First-principles data

1. ZrTaSe₂Te₂ (P2/m): r²SCAN+SOC theoretical band gap 0.00 eV
2. In4Sb3As (P3m1), on the lattice of Ga4Sb3As: DFT-PBE theoretical band gap 0.00 eV
3. Al₂PAs (R3m), under biaxial strain of +1.5% in the (112̄0) plane: HSE06@PBE theoretical band gap 1.93 eV
4. In2AlPAs2 (Cm), at 2 GPa: MS2 theoretical band gap 1.08 eV